DFT results

When the Shockley partial of 90° character in AlAs (No. 216) (Burgers vector 1/6⟨112⟩, line along ⟨110⟩, glide plane (111), core structure: glide set, with the single-period reconstruction, dipole array with cores 20 Å apart) is calculated with r2SCAN (remark: not checked against measurements; the cell has little or no gap, so it may not be converged), the min. bond angle (Al core) is 95 deg and the θ_max at the Al core is 135 deg.
We ran rev-vdW-DF2//r²SCAN+rVV10 on the reaction Mo(CO)6 → Mo(CO)5* + CO at a full inhibitor layer of butanoic acid (bound by nPrCOOH + OH* → C4H7O2* + H2O; 4.5 per nm²), less one molecule per cell, on a-Al2O3 with a surface OH coverage of 7.2 per nm² (slab cell with a surface area of 1.11 nm²) (remark: not checked against measurements; an unconfirmed saddle; one patch of a glass that a learned potential made; the reference layer relaxed to a lower form; the slab has a lower form) and found that its transition-state energy referenced to the reactants at infinite separation is 1.48 eV and its reaction barrier from the adsorbed state is 2.13 eV.
We ran r²SCAN+rVV10 on a freestanding ZrO2 membrane with (100) faces and 16 cation layers, derived from the tetragonal P42/nmc polymorph (pristine surface, indexed using lattice parameters 3.6, 3.6 and 5.2 Å) (remark: not checked against measurements) and found that its mean cation–anion bond length in cation layer 7 (numbered from the surface, average of the two faces) is 2.154 Å and its mean cation–anion bond length in cation layer 8 (numbered from the surface, average of the two faces) is 2.157 Å.
When an O vacancy holding one H in amorphous In-Ga oxide (In:Ga = 3:1) (mean over 9 sites with 3 In + 1 Ga around the site) is calculated with HSE06 (remark: a learned potential made the glass; not checked against measurements; in r2SCAN it would probably ionise first at some sites), the easiest single-hop barrier for conversion of metal-bound hydrogen to hydroxyl, charge state +1 is 1.18 eV.
We ran r²SCAN+rVV10 on a C atom (in C4H10AlO; bonded to H, O and 2 C) of reacted AlMe2(OiPr) (split into C4H10AlClO (with Cl from the slab, with no bond to the surface) and CH3 (on Si)) on Si(100)-(2×1) with two Cl atoms per dimer, one at each end (surface coverage 0.85 nm⁻²) (remark: other products may be lower) and found that its carbon–hydrogen bond length is 1.10 Å, its carbon–oxygen bond length is 1.42 Å, its C–C bond length is 1.52 Å and its height above the topmost non-hydrogen atom of the adsorbate-free surface is 2.7 Å.
We ran r2SCAN on an O atom (neighbours Ga at 1.78 Å (which has 3 O), Zn at 1.93 Å (4 O), Zn at 1.99 Å (4 O); 2.95 Å from the defect) at an O vacancy (charge +1; the missing O was bonded to 2 Ga and 1 Zn; nearest metals Ga at 1.7 Å, Ga at 1.7 Å, Zn at 2.2 Å, Zn at 2.7 Å and Zn at 3.6 Å) in Ga-Zn-O in the amorphous phase (Ga:Zn at. ratio 1:2) (remark: a learned potential made the glass; this form is never the stable one in HSE06) and found that its s contribution to the local spin moment in the PAW sphere is 0.002 electrons and its p contribution to the atom's net spin in its projector augmented-wave (PAW) sphere is 0.059 electrons.
When a Ga atom (neighbours O at 1.78, 1.79 and 1.94 Å; nearest metal Ga at 2.70 Å; 1.83 Å from the defect) with the most spin in its sphere at an O vacancy holding one H (charge 0; as H on metal; the missing O was bonded to 3 Ga; nearest metals Ga at 1.1 Å, Ga at 1.8 Å, Ga at 3.0 Å, Ga at 3.5 Å and Ga at 3.7 Å) in am-Ga2O3 is calculated with r2SCAN (remark: not checked against measurements; a learned potential made the glass; this method's Ga and In couplings were 30 to 70% too small in two measured radicals; the isotropic part lacks core polarization; this form is never the stable one in HSE06), the isotropic hyperfine coupling a_iso of gallium-69 is 980 MHz, the smallest-magnitude ⁶⁹Ga A-tensor principal value is 917 MHz, the ⁶⁹Ga hyperfine tensor eigenvalue of second-largest magnitude is 927 MHz and the largest-magnitude principal value of the ⁶⁹Ga hyperfine tensor is 1097 MHz.
When perovskite SrTiO3 ((111) film clamped to the lattice of SrVO3, space group P-1, pseudocubic axes a ≤ b ≤ c, single domain at 0 K and fixed strain) is calculated with r²SCAN+rVV10 with PBEsol's Born charges and ε∞ (remark: this method missed its lab check; functionals disagree over twofold along one direction; omits the quantum motion that keeps real SrTiO3 non-polar), the avg. static dielectric constant κ is 291, the out-of-plane static κ is 455, the εa(0) is 301, the static dielectric tensor component εbb is 300 and the εc(0) is 273.
We ran optB86b-vdW on a 5-layer stack of WS2 in AbA BcB CbC BaB AbA stacking (sites lettered from the bottom, anions in capitals) (remark: not checked against measurements) and found that its E_VBM − E_vac (top side) is -5.371 eV and its conduction band minimum relative to the top vacuum level is -4.278 eV.
We ran LDA on wurtzite GaN with Zn on 16.7% of the cation sites and Hf on 16.7% of the cation sites (stress-free, one quasi-random Ga32Zn8Hf8N48 cell) (remark: the same calculation in r2SCAN+rVV10 missed its lab check) and found that its in-plane optical dielectric constant (perpendicular to c) is 6.36 and its high-frequency dielectric constant parallel to the c axis is 6.58.
When interstitial C at the coincidence interface of tetragonal MoSi2(110) with two sheets of graphene (solute coverage of one atom per 0.71 nm², surface unit cells matched 4:13, relative rotation 13.9°, 2.1% and 1.8% strain on graphene) is calculated with rev-vdW-DF2 (remark: the same calculation in r2SCAN missed its lab check; an idealized interface, with no sites tried inside the graphene), the W_sep(with solute) − W_sep(clean) per solute atom (Rice-Wang, solute on the graphene fracture surface) is 5.55 eV.
We ran B2GP-PLYP-D3(BJ)//ωB97X-D3(BJ) on the gas-phase dissociation Ge(vinyl)2 → Ge(vinyl) + C2H3 (remark: not checked against measurements) and found that its BDE(0 K) is 3.27 eV.
We ran r²SCAN on r²SCAN+rVV10 geometries on the adsorbed product of the step Mo(CO)6 → Mo(CO)5* + CO on surface-hydroxylated m-HfO2(-111) (2.3 OH_t and 2.3 OH_br per nm²) (surface coverage 0.76 nm⁻²) (remark: the product may have lower forms) and found that its vacuum level (VL) shift due to the adsorbate, referenced to the adsorbate-free surface is 0.42 eV.
When one Sr atom on free-standing graphene with a divacancy whose 4 rim atoms each carry one H (at the transition state for passing through) is calculated with r²SCAN+rVV10, the out-of-plane distance from the center plane of the sheet is 0.00 Å, the Bader charge of Sr is 1.53 e, the closest Sr–H distance is 2.33 Å, the closest Sr–C distance is 2.43 Å and the energy cost of deforming the sheet is 3.99 eV.
When rock-salt YBi (No. 225) (geometry optimized at the r²SCAN level) is calculated with r²SCAN + Boltzmann transport with a constant mean free path (remark: this method missed its lab check; without dispersion, so weakly bound layers or chains may lie too far apart; the mean Hall coefficient's sign depends on the scattering that is assumed; the bands' parts of the mean Hall coefficient nearly cancel, so unequal scattering could change even its sign), the initial slope dρ_H/dB of the ordinary Hall resistivity at 295 K (negative if electron-like) is -12.1 ×10⁻¹⁰ m³/C.
We ran vdW-DF2 on TiBr4 adsorbed on the Ir(111)(2×2)-O surface with O in fcc hollows at 1/4 ML (undissociated, 0.98 molecules/nm²) (remark: at best metastable, as a reacted form is lower in r2SCAN+rVV10; a bond of the surface opens) and found that its closest bonding distance of adsorbate Ti to surface O is 1.73 Å.
We ran harmonic transition-state theory on r²SCAN+rVV10//rev-vdW-DF2 on the reaction Ti(N(CH3)2)2(Cp)* → Ti(N(CH3)2)(Cp)* + N(CH3)2* on N/Ti-terminated TiN(100) (remark: the same calculation in rev-vdW-DF2 missed its lab check on barriers) and found that its log10 of the forward rate coefficient in s⁻¹ at 200 °C is 0.8, its log10 of the forward rate coefficient in s⁻¹ at 300 °C is 3.1, its log10 of the forward rate coefficient in s⁻¹ at 400 °C is 4.7 and its base-10 logarithm of the per-site reverse rate constant in s⁻¹ at 300 °C and unit coverages is 4.8.
We ran HSE06 ΔSCF on r²SCAN geometries on an O atom (of a hydroxyl; neighbours In at 2.10 Å (which has 4 O), In at 2.13 Å (5 O); H at 0.983 Å; 0.98 Å from the defect) at interstitial H (charge +1; as a hydroxyl; nearest metals In at 2.7 Å, In at 2.8 Å, In at 3.1 Å, In at 3.2 Å and In at 3.2 Å) in amorphous In2O3 (remark: a learned potential made the glass; includes a lasting rearrangement of the glass; without the cell's charged background, about 0.2 eV higher per unit of positive charge) and found that its O 1s core-level binding energy shift relative to the O average in the defect-free film is 1.92 eV.
When aqueous-phase Si-C bond scission by acidic hydrolysis (H3O⁺) in the Si(OH)3-CH2SiH3 cluster model of SiC or SiCO (2 additional explicit water molecules, 1 M etchant, direct pathway without an adduct, not the lowest path found) is calculated with ωB97M-V/C-PCM//B3LYP-D4 (remark: this method missed its lab check; probably too high, as the hydronium must stay beside the bond), the free energy of activation ΔG_act (25 °C, max. rise from reactants or any prior minimum) is 145.1 kJ mol⁻¹.
When an O atom (bonded to 3 Zn; to 4 Zn without the defect; 1.90 Å from the defect) at interstitial H (charge +1; as a hydroxyl; nearest metals Zn at 2.4 Å, Zn at 2.5 Å, Zn at 2.6 Å, Zn at 2.8 Å and Zn at 2.9 Å) in amorphous InGaZnO_x (In/Ga/Zn molar ratio 1/3/6) is calculated with HSE06 on r²SCAN geometries (remark: such values missed their lab check; a learned potential made the glass; includes a lasting rearrangement of the glass), the ¹⁷O QCC (C_Q) is 3.03 MHz.
When an O atom (bonded to 1 In and 2 Ga; 3.93 Å from the defect) at an O vacancy holding two H (charge +2; as one H on metal and a hydroxyl; the missing O was bonded to 2 In and 1 Zn; nearest metals In at 2.0 Å, In at 2.3 Å, Zn at 2.7 Å, Ga at 3.4 Å and Ga at 3.6 Å) in am-InGaZnO4 is calculated with r2SCAN (remark: such values missed their lab check; a learned potential made the glass; the structure isn't a minimum in HSE06), the ¹⁷O QCC (C_Q) is 4.15 MHz and the electric-field-gradient (EFG) asymmetry η is 0.53.
We ran optB88-vdW//r²SCAN+rVV10 on the reaction Ru(tmm)(CO)3 → Ru(tmm)(CO)2* + CO (Ru(tmm)(CO)3 = tricarbonyl(trimethylenemethane)ruthenium) at a full inhibitor layer of methanesulfonic acid (bound by MeSO3H + OH* → CH3SO3* + H2O; 3.4 per nm²) on a-SiO2 with a surface OH coverage of 4.1 per nm² (slab cell with a surface area of 1.45 nm²) (remark: not checked against measurements; one patch of a glass that a learned potential made; the slab has a lower form) and found that its energy change of reaction from isolated reactants to adsorbed products is 1.17 eV and its ΔE_rxn (separated reactants → separated products) is 1.53 eV.
When tetrakis(tert-butoxo)hafnium adsorbed on amorphous Ta2O5 with 4.7 OH per nm² (1.27 nm² cell) is calculated with HSE06-D3(BJ)//r²SCAN+rVV10 (remark: not checked against measurements; crowded by its periodic images; one patch of a glass that a learned potential made; the slab has a lower form), the non-dissociative adsorption energy (negative if bound) is -2.51 eV.
We ran RPBE//rev-vdW-DF2 on *CHCO → *CHC + *O on CH3C*-precovered Rh(111), 6.0 CH3C* nm⁻² (lateral cell area: 1.01 nm²) and found that its activation energy from the adsorbed reactant is 2.64 eV, its reverse reaction barrier with respect to separately adsorbed products is 1.50 eV and its transition-state energy relative to that on the clean surface, both referenced to the gas phase is 0.90 eV.